At the HSEsol level, Cd9 Hg6 Se14 Te1 (Cm, No. 8) shows a computed maximum bandgap in the neighbourhood of the Fermi energy of 0.622 eV and a computed HOMO-LUMO energy gap ΔEHL of 0.622 eV.
At the HSE06 level, an I-on-Se substitution (I_Se) (site 4 of 7) in Bi8 K2 Se13 (P1̄, No. 2) (1/26 substitution) shows a computed maximum bandgap in the neighbourhood of the Fermi energy of 1.252 eV and a computed HOMO-LUMO energy gap ΔEHL of 0.000 eV. In experiments on undoped Bi8 K2 Se13 (phase not stated), the band gap is 0.76 eV.
At the r2SCAN+SOC level, P4 Si1 Sn1 Zn2 (I4̄, No. 82) shows a computed maximum bandgap in the neighbourhood of the Fermi energy of 1.450 eV and a computed HOMO-LUMO energy gap ΔEHL of 1.450 eV.
According to PBEsol, a Ge-on-P substitution (Ge_P) in Al1 As1 In1 P1 (P4̄m2, No. 115) (1/8 substitution) has a computed maximum bandgap in the neighbourhood of the Fermi energy of 0.776 eV and a computed HOMO-LUMO energy gap ΔEHL of 0.000 eV.
At the HSE12 level, serrabrancaite (H₂MnPO₅) (remark: not the ground state) shows a computed maximum bandgap in the neighbourhood of the Fermi energy of 4.192 eV, a computed HOMO-LUMO energy gap ΔEHL of 4.192 eV and a largest local spin magnetic moment μ_spin of 3.505 μ_B.
At the r2SCAN level, a neutral interstitial O atom (Oᵢ) in RbBiF₆ (rubidium hexafluorobismuthate) (R3̄, No. 148) (24-atom supercell) (remark: doubtful) shows a computed maximum bandgap in the neighbourhood of the Fermi energy of 3.307 eV.
At the HSE06 level, a Ge-on-N substitution (Ge_N) (5-fold site) in B1 C3 K2 N3 (Fdd2, No. 43) (1/12 substitution) shows a computed maximum bandgap in the neighbourhood of the Fermi energy of 1.198 eV, a computed HOMO-LUMO energy gap ΔEHL of 1.198 eV, a total spin magnetic moment of the cell of 1 μ_B and a largest local spin magnetic moment μ_spin of 0.095 μ_B.
According to TPSSh, Ca substituting for Mg (site 3 of 3) in Mg3Zn5O8 (R3m) (1 in 9) has a computed maximum bandgap in the neighbourhood of the Fermi energy of 2.100 eV and a computed HOMO-LUMO energy gap ΔEHL of 2.100 eV.
At the HSE06 level, a neutral missing Hg atom (v_Hg) (site 1 of 4) in Hg8 S1 Te7 (Fmm2, No. 42) (32-atom supercell) shows a computed maximum bandgap in the neighbourhood of the Fermi energy of 0.212 eV and a computed HOMO-LUMO energy gap ΔEHL of 0.000 eV.
According to DD-r2SCANH, a neutral Al-on-Sc antisite (site 2 of 2) in YSc4AlN6 (P2/m) (24-atom cell) has a computed maximum bandgap in the neighbourhood of the Fermi energy of 1.652 eV and a computed HOMO-LUMO energy gap ΔEHL of 1.652 eV.
According to DD-RSH-CAM, a Te-on-Se substitution (Te_Se) (next to 3 Zr) in S6 Se2 Sn3 Zr1 (P3m1, No. 156) (1/6 substitution) has a computed maximum bandgap in the neighbourhood of the Fermi energy of 0.995 eV and a computed HOMO-LUMO energy gap ΔEHL of 0.995 eV.
According to r2SCAN0+SOC, a neutral S vacancy (site 2 of 3) in Cd7S5Se2 (I-4m2) (28-atom cell) has a computed maximum bandgap in the neighbourhood of the Fermi energy of 2.304 eV and a computed HOMO-LUMO energy gap ΔEHL of 2.304 eV.
At the PBEsol0 level, a neutral S vacancy (next to 2 Ba and 4 Sr) in BaSr3S4 (Cmmm) (48-atom cell) (remark: doubtful) shows a computed maximum bandgap in the neighbourhood of the Fermi energy of 2.987 eV and a total spin magnetic moment of the cell of 0.001 μ_B.
According to HISS, a neutral Bi-on-Nb antisite in Bi3NbO7 (C2221) (44-atom cell) has a computed maximum bandgap in the neighbourhood of the Fermi energy of 2.641 eV and a computed HOMO-LUMO energy gap ΔEHL of 2.641 eV.
According to TM, a neutral Mg antisite on the Zn site (Mg_Zn) (site 1 of 3) in Mg1 S1 Se3 Zn3 (Cm, No. 8) (32-atom supercell) has a computed maximum bandgap in the neighbourhood of the Fermi energy of 2.033 eV and a computed HOMO-LUMO energy gap ΔEHL of 2.033 eV.
According to WC, a neutral P vacancy (site 2 of 4) in GaAl5P6 (R3) (48-atom cell) has a computed maximum bandgap in the neighbourhood of the Fermi energy of 1.245 eV and a computed HOMO-LUMO energy gap ΔEHL of 0.103 eV.
According to GW (G0W0@r2SCAN), a neutral Te antisite on the Se site (Te_Se) (site 3 of 3) in Mg2 Se3 Te2 Zn3 (Cm, No. 8) (30-atom supercell) has a computed maximum bandgap in the neighbourhood of the Fermi energy of 2.734 eV and a computed HOMO-LUMO energy gap ΔEHL of 2.734 eV.
According to r2SCAN+rVV10, Cl substituting for O (site 1 of 3) in Ca2HfPbO6 (P21/c) (1 in 24) has a computed maximum bandgap in the neighbourhood of the Fermi energy of 1.952 eV and a computed HOMO-LUMO energy gap ΔEHL of 0.000 eV.
At the r2SCAN level, a neutral missing Cs atom (v_Cs) in Cs1 La1 Te2 (R3̄m, No. 166) (28-atom supercell) shows a computed maximum bandgap in the neighbourhood of the Fermi energy of 2.105 eV and a computed HOMO-LUMO energy gap ΔEHL of 0.000 eV.
At the r2SCAN+D3(BJ)-ATM level, a neutral missing Se atom (v_Se) (site 8 of 8) in Ga5 In3 Se8 (P3m1, No. 156) (64-atom supercell) shows a computed maximum bandgap in the neighbourhood of the Fermi energy of 0.616 eV and a computed HOMO-LUMO energy gap ΔEHL of 0.616 eV.
According to CAM-B3LYP, Al1 Ga7 Se4 Te4 (P3m1, No. 156) has a computed maximum bandgap in the neighbourhood of the Fermi energy of 3.191 eV and a computed HOMO-LUMO energy gap ΔEHL of 3.191 eV.
At the GW (G0W0@r2SCAN) level, a neutral Ta vacancy (site 1 of 2) in LaAlTa2O8 (Cm) (24-atom cell) shows a computed maximum bandgap in the neighbourhood of the Fermi energy of 2.906 eV and a computed HOMO-LUMO energy gap ΔEHL of 2.041 eV.
According to r2SCAN, a neutral missing Ga atom (v_Ga) (site 2 of 2) in Cd1 Ga2 Se2 Te2 (P1, No. 1) (35-atom supercell) has a computed maximum bandgap in the neighbourhood of the Fermi energy of 0.482 eV and a computed HOMO-LUMO energy gap ΔEHL of 0.235 eV.
According to r2SCAN+D3(BJ)-ATM, a neutral missing H atom (v_H) in Ba4 Br1 H1 N2 (R3̄m, No. 166) (32-atom supercell) (remark: doubtful) has a computed maximum bandgap in the neighbourhood of the Fermi energy of 0.561 eV.